First-principles data

H-covered InP(110) at a coverage of 10.9 H atoms/nm², starting from the clean surface, removal of one surface atom as InH2(g), 1.47 nm² cell
functional: HSE06//r²SCAN+rVV10
remark: not checked against measurements; a rebuilt layer, which a real surface needn't reach; an upper bound
energy of removal at the most favourable site found, using surface ligands where any are needed: 3.84 eV

the reaction MoF* + H* → Mo* + HF* on Si-terminated tetragonal MoSi2(112)
functional: rev-vdW-DF2
remark: this method puts whole depositions too far uphill
reaction energy E_rxn, non-interacting separate adsorbates: 2.06 eV